Ga3P2As (Cc), (010) surface, 17.5 Å film / r2SCAN+D4 / calculated VBM–CBM gap: 1.26 eV
NiGe4 (P4/nbm, No. 125), (101)-oriented surface, 7.6 Å thin film / DFT (PBEsol) / surface energy: 0.68 J m⁻²